- PdNi2Sn4 (space group R-3m), at 16 GPa: DFT-r2SCAN lowest optical phonon at the zone centre (negative if imaginary) 99.41 cm⁻¹
- tetragonal TiCu₄Al₃ (space group I4/mmm): DFT-r2SCAN density of states within about 0.2 eV of the Fermi level 0.488 states/eV per atom
- rocksalt ZrN: DFT-PBEsol density of states within about 0.2 eV of the Fermi level 0.325 states/eV per atom, mean Fermi velocity 10.38 10⁵ m/s
- VFe (space group C2/c): MACE-MPA-0 (machine-learned potential) highest zone-centre vibration of the computed cell 241.3 cm⁻¹
- hexagonal Ni₂GaAl (space group P6₃/mmc): PBEsol+DMFT largest lasting moment of a d shell in the paramagnet 0.024 μB, largest instantaneous moment of a d shell 0.969 μB, mass enhancement of the quasiparticles 1.209
- tetragonal SrMg₂Bi₂ (space group I4/mmm), (001)-plane biaxial strain: -2%: DFT-HSE06 lattice constant a 4.471 Å, lattice constant c 15.04 Å, density 6.125 g/cm³, mean distance to the nearest neighbour 3.081 Å, shortest distance from Sr to its first shell of neighbours 3.666 Å, longest distance from Sr to its first shell of neighbours 3.666 Å
- orthorhombic Ag₃CuPd₂Sn₂ (space group Amm2): DFT-HSE06 density of states within about 0.2 eV of the Fermi level 0.304 states/eV per atom
- tetragonal Mg₄Mn₄Si₃Ge (space group I4mm), ε_[110] = +0.5%, uniaxial: DFT-PBEsol (remark: not the ground state) density of states within about 0.4 eV of the Fermi level 0.548 states/eV per atom, spin polarisation near the Fermi level -10.28 %, largest spin moment on one atom 1.803 μB, energy relative to the unstrained cell 0.126 meV/atom, uniaxial stress, positive in tension 0.524 GPa